Within vdW-DF2, rhombohedral InB4P3Sb2 (R3m, #160) (remark: doubtful: so small a gap may close between the k-points) is found to have an optical absorption threshold at 10 per micron of 2.112 eV, a reflectivity R(λ = 589 nm) of 37.95 %, an index of refraction n for 589 nm light of 4.154, an imaginary part of the refractive index at 589 nm of 0.459, an index of refraction n for 193 nm light of 1.442 and an imaginary part of the refractive index at 193 nm of 2.782.